According to OFR2, tetragonal Co$_{3}$Cu (P4/mmm) has a net magnetic moment μ of 1.26 μ_B/atom.
According to hybrid DFT (HSE06), orthorhombic MnZn$_{2}$N$_{3}$ (Cmc2$_{1}$) (remark: not the ground state) has a net magnetic moment μ of 0.33 μ_B/atom.